{"formula": "TiGeSi", "sg": "F222", "xc": "DFT-PBE", "formation energy [eV per atom]": -0.46}
{"formula": "TiVO4", "sg": "Cm", "xc": "r2SCAN+rVV10", "remark": "doubtful: it includes the strain energy of another functional's geometry", "formation energy [eV per atom]": -3.04}